Computed values

| Compound | Space group | Functional | Mean Bader basin volume (La) [Å³] | Mean Bader basin volume (Ti) [Å³] | Mean Bader basin volume (Rh) [Å³] | Mean Bader basin volume (Al) [Å³] |
|---|---|---|---|---|---|---|
| LaTiRh2Al | I-4m2, #119 | r²SCAN | 21.7 | 11.2 | 27.4 | 8.6 |